At the r²SCAN level, a Ga atom (bonded to 4 O; 3.71 Å from the defect) at interstitial H (charge -1; as a hydroxyl; nearest metals Zn at 2.4 Å, Ga at 2.4 Å, Ga at 2.5 Å, In at 2.7 Å and Zn at 2.7 Å) in amorphous InGaZnO₄ generated with a cooling rate of 270 K/ps (remark: such values missed their lab check; a learned potential made the glass; the structure isn't a minimum in HSE06; it may ionize in a larger cell; metals trap two of the electrons, and in HSE06 such forms are almost never as stable as charge +1) shows a quadrupole coupling C_Q of ⁷¹Ga of -13.9 MHz and a field-gradient asymmetry η of 0.70.